Formula	Symmetry	Case	Theory	Remark	Result
Al2 Ga1 In1 Mn4	P4/mmm	periodic 1/1 multilayer	r²SCAN	doubtful	bulk modulus 50 GPa
Fe2 Ge3 Mn4 Pb3	Pmma	periodic 2/2 multilayer	HSE06	-	net moment 1.5 μB/atom
Ba4 Ga1 Hg3	Pmm2	-	rMS-RPBEl	-	density of states within about 0.4 eV of the Fermi level 0.871 states/eV per atom
B3 Nb1 Ta1	C2/m	periodic 2/2 multilayer	GGA-PBEsol	-	density of states within about 0.4 eV of the Fermi level 0.270 states/eV per atom
F2 Ir2 Se1 Te1	P3m1	periodic 1/1 multilayer	rev-vdW-DF2	-	energy of formation -0.6 eV/atom
Au2 Bi2 Ce1 La1 Sb2	Pmm2	periodic 1/1 multilayer	GGA-PBEsol	-	density 10.91 g/cm³; mean distance to the nearest neighbour 3.055 Å; lattice constant a 4.521 Å; lattice constant b 4.522 Å; lattice constant c 9.934 Å; mean distance from La to its 12 nearest neighbours 3.365 Å
Ge1 Ni1 Pd1 Pt2 Si1	P3m1	periodic 3/3 multilayer	r²SCAN	-	density 12.39 g/cm³; mean distance to the nearest neighbour 2.417 Å; lattice constant a 3.955 Å; lattice constant c 19.47 Å; mean distance from Ge to its 7 nearest neighbours 2.461 Å; mean distance from Si to its 7 nearest neighbours 2.427 Å
Ba1 Cu1 In1 Mg2	I4mm	-	HSE06	-	density of states within about 0.4 eV of the Fermi level 0.598 states/eV per atom
MoWIr2Co4	Cm	2 + 2 superlattice	GGA-PBEsol	-	density of states within about 0.4 eV of the Fermi level 0.830 states/eV per atom; spin polarisation near the Fermi level 0.94 %; largest spin moment on one atom 0.544 μB
SnAt2	-	sheet, two layers, turned 180°, At over Sn	sX-LDA	-	theoretical band gap 1.9 eV
Al2 Fe6 N1	P4/mmm	-	GGA-PBEsol	-	theoretical band gap 0.0 eV
Bi1 Hg1 Na1 Sr1	F-43m	-	WC	doubtful: the gap is so narrow that the bands may be inverted	hole mass (harmonic mean over directions) 0.233 m_e
HfCo4Zn	F-43m	-	r²SCAN	doubtful	Poisson's ratio (Hill average) 0.456; longitudinal speed of sound in a polycrystal 4.323 km/s; transverse speed of sound in a polycrystal 1.229 km/s; elastic Debye temperature 178.4 K
K2 O6 Ti1 Zr1	Cm	periodic 1/1 multilayer	B3PW91	-	theoretical band gap 4.1 eV
Co4 Ga1 Ge2 Li1	P4/mmm	periodic 1/1 multilayer	HSE03	-	theoretical band gap 0.0 eV
HfTiCo2B6	Amm2	1 + 1 superlattice	vdW-DF2	-	density of states within about 0.4 eV of the Fermi level 0.316 states/eV per atom